First-principles data

amorphous oxide with a metal composition of In:Ga:Zn = 4:1:1, O atom (bonded to 2 In and 1 Ga at 1.91 to 2.17 Å), melt-quench model no. 5, without defects by r2SCAN (remark: such values missed their lab check; a learned potential made the glass) => electric quadrupole coupling constant C_Q of the O-17 nucleus 3.15 MHz, EFG asymmetry parameter η 0.72
a-Ga-Zn-O (cation ratio Ga:Zn = 1:1), Ga atom (bonded to 4 O; 3.87 Å from the defect) at an O vacancy holding one H (charge +1; as H on metal; the missing O was bonded to 1 Ga and 2 Zn; nearest metals Zn at 1.6 Å, Zn at 1.9 Å, Ga at 2.8 Å, Ga at 3.2 Å and Ga at 3.4 Å) by HSE06 on r2SCAN geometries (remark: such values missed their lab check; a learned potential made the glass; includes a lasting rearrangement of the glass) => C_Q (e²qQ/h) of ⁷¹Ga 12.9 MHz
monoclinic ZrO2 (P21/c), Ge on Zr's site next to a vacancy of O, charge -1, spin 1/2, on the O site with 3 Zr at a mean 2.09 Å, about C1 symmetry, nucleus: O with 3 Zr at 2.08 to 2.16 Å, 2.97 Å from the atom with the most spin by HSE06 => isotropic hyperfine parameter a for ¹⁷O -8.46 MHz, uniaxial hyperfine constant b of the oxygen-17 nucleus (A∥ = a + 2b) -1.23 MHz, ¹⁷O quadrupolar coupling constant CQ 1.99 MHz, EFG asymmetry parameter η 0.31, spin density integrated over the atom's Voronoi cell 0.017 electrons, site-projected net spin of s character (PAW sphere) 0.001 electrons
ordered Ga0.75Al0.25P (#215), Na_Ga center, chemically ordered alloy by DD-RSH-CAM => ZPL position for electron capture by a center of charge -1 1.51 eV, reorganisation energy λ for electron capture by a centre of charge -1 0.34 eV, mean phonon energy of the q → q − 1 electron-capture transition with q = -1 30 meV, lower-bound Huang-Rhys factor for capture of an electron by the defect with charge -1 11.5, configuration-coordinate crossing-point barrier for electron capture by the -1 charge state 0.98 eV, luminescence band maximum for radiative capture of an electron by the defect with charge -1 1.16 eV
Si–Si bond breaking by HF attack on Si(OH)3-SiH2F in water (cluster model for Si), with 3 extra explicit water molecules and 1 M etchant, via an associative route by DLPNO-CCSD(T)/CBS//B3LYP-D4 plus ωB97M-V/SMD solvation (remark: this method missed its lab check) => ΔG(separated reactants → reactant complex) at 25 °C 24.6 kJ/mol, ΔG‡(TS1) relative to separated reactants (Si–F formation + 2 H transfers, 25 °C) 54.0 kJ/mol, ΔG of the first intermediate (adduct) vs. separated reactants at 25 °C 37.9 kJ/mol, Gibbs free energy ΔG at 25 °C of the second transition state, in which the Si–Si bond breaks, referenced to infinitely separated reactants 88.5 kJ/mol, second-intermediate free energy referenced to the free reactants (bond broken, entering group bonded to the centre, 25 °C) 61.7 kJ/mol, free energy of the third transition state (3 hydrogen transfers) relative to the isolated reactants at 25 °C 62.9 kJ/mol
Br-doped In2O3 (Ia-3, 4.17% of O sites substituted, 1.9×10²¹ cm⁻³), regularly spaced neutral dopants, constrained to the pristine r2SCAN cell, no SO coupling by r2SCAN (remark: the same calculation in HSE06 missed its lab check) => computed change in Eg with doping (host-like valence edge to host-like conduction edge) 0.030 eV
α-gallium nitride, Mn_Ga-V_N, charge +2, spin 3/2, about Cs symmetry, nucleus: Ga with 4 N at 1.94 to 1.98 Å, 3.27 Å from the atom with the most spin by HSE06 (remark: may be spin-contaminated) => ⁶⁹Ga quadrupole coupling constant 7.60 MHz, EFG asymmetry parameter η 0.17, spin density integrated over the atom's Voronoi cell 0.006 electrons, site-projected net spin of s character (PAW sphere) 0.004 electrons, p contribution to the site's PAW-sphere spin magnetisation 0.006 electrons
low quartz (silica), Hf_Si-N_O, charge +2, spin 1/2, about C1 symmetry, nucleus: N with 1 O at 1.32 Å, 1 Si at 1.80 Å and 1 Hf at 2.15 Å, part of the defect and with the most spin by HSE06 => principal component of A(¹⁴N) with the smallest absolute value -1.34 MHz, principal component of A(¹⁴N) with the second-largest magnitude -2.87 MHz, ¹⁴N hyperfine A-tensor eigenvalue with the largest absolute value 93.0 MHz, core polarisation term of the ¹⁴N isotropic HFCC -31.2 MHz